Simulation summary

| Crystal | System | Functional | Remark | Electronic adsorption energy ΔE$_{ads}$, exothermic negative [eV] |
|---|---|---|---|---|
| AlEt3 adsorbed on dried amorphous SiO2, with strained, exposed Si and 1.4 free OH per nm² | coverage 0.69 per nm², intact | HSE06-D3//r2SCAN+rVV10 | the same calculation in r2SCAN+rVV10 missed its lab check; one small patch, and a learned potential made the glass; counts from the monomer, though the vapour can be largely dimers; the surface is metastable, as it has a lower form; at best metastable, as a reacted form is lower in r2SCAN+rVV10 | -1.27 |